First-principles data

Formula & Symmetry & System & experiment & Functional & Remark & Work function [eV] \\
\hline
rhodium (111) surface with a quarter of its top-layer atoms replaced by nickel & - & - & - & r2SCAN+rVV10 & the added element's arrangement is assumed & 5.05 \\
TiN(111), with a full layer of F in the places of the next N & - & - & - & r2SCAN on r2SCAN+rVV10 geometries & an idealized termination & 4.34 \\
tetragonal vanadium trialuminide (VAl3) & I4/mmm, tetragonal & (211) slab, outer planes as cut: V/Al/Al/Al at depths of 0.0/0.4/0.8/1.2 Å, axes: 3.8 × 3.8 × 8.3 Å & - & rev-vdW-DF2 & not checked against measurements & 4.11 \\
cobalt (0001) surface with a quarter of its top-layer atoms replaced by titanium & - & - & - & r2SCAN+rVV10 & the added element's arrangement is assumed & 4.35 \\
tetragonal copper dialuminide (CuAl2) & I4/mcm, tetragonal & (301) slab, outer planes as cut: Cu/Al/Al/Cu at depths of 0.0/0.4/0.5/0.9 Å, axes: 6.0 × 6.0 × 4.9 Å & - & RPBE//rev-vdW-DF2 & not checked against measurements & 4.01 \\
Cu & Fm-3m & (5 5 -1) surface, unreconstructed, vicinal to (110) & - & LDA on rescaled PBEsol geometries & not checked against measurements & 4.78 \\
Ni2Si & Pnma & (102) surface, outer planes as cut: Ni/Ni/Si/Si at depths of 0.0/0.5/0.7/0.8 Å, axes: 5.0 × 3.7 × 7.0 Å & Ni2Si (Pnma): work function = 4.94 eV & optB88-vdW//rev-vdW-DF2 & not checked against measurements & 4.89 \\
cubic scandium trialuminide (Al3Sc) & Pm-3m, cubic & (100) slab, outer planes as cut: AlSc/Al2/AlSc/Al2 at depths of 0.0/2.0/4.1/6.1 Å & - & RPBE//rev-vdW-DF2 & not checked against measurements & 3.61 \\
orthorhombic titanium monosilicide (TiSi) & Pnma, orthorhombic & (011) slab, outer planes as cut: Si2/Si2/Ti2/Ti2 at depths of 0.0/0.6/1.4/2.1 Å, axes: 6.5 × 3.6 × 5.0 Å & - & r2SCAN+rVV10//rev-vdW-DF2 & not checked against measurements & 5.14 \\
(210)-oriented cubic Mo3Al surface & Pm-3n, cubic & outer planes as cut: Mo/Al/Mo/AlMo4 at depths of 0.0/0.6/1.1/1.7 Å & - & RPBE//rev-vdW-DF2 & not checked against measurements & 3.77 \\
orthorhombic platinum monosilicide (PtSi) & Pnma, orthorhombic & (001) slab, outer planes as cut: Si/Pt/Pt/Si at depths of 0.0/0.7/1.3/2.0 Å, axes: 5.7 × 3.6 × 6.0 Å & PtSi (Pnma): work function = 5.4 eV (approximate mid-value of reported values) & RPBE//rev-vdW-DF2 & not checked against measurements & 4.66 \\
bare Ni(111) & - & - & - & PBEsol on r2SCAN+rVV10 geometries & - & 5.32 \\